* aqueous cleavage of the Si-N bond of Si(OSi(OH)3)(OH)2-NHSiH3 (a cluster model of nitride with silica on it) by two HF, 3 extra explicit H2O, [preassociated etchant] = 1 M, associative mechanism: PBE0-D3(BJ)/SMD//B3LYP-D4 (remark: this method missed its lab check; the change with temperature is unreliable; ωB97M-V's Si-N barriers are far below those from measured etch rates) base-10 logarithm of the per-bond Eyring rate in s⁻¹ at 80 °C and a pre-associated etchant concentration of 1 mol L⁻¹ 6.3
* Zn–Te bond oxidation in Zn(OH)(H2O)2-TeH (ZnTe cluster model) by aqueous H2O2, 1 M etchant, +3 explicit H2O, multi-step oxidation: PBE0-D3(BJ)/SMD//B3LYP-D4 (remark: this method missed its lab check; the change with temperature is unreliable; the metal has fewer neighbors than in many solids, so may react far more easily than its film; the metal may hold too few waters; ωB97M-V's barriers on metals are below measured ones) log10 of the per-bond transition state theory rate in s⁻¹ at 80 °C in 1 M etchant 0.1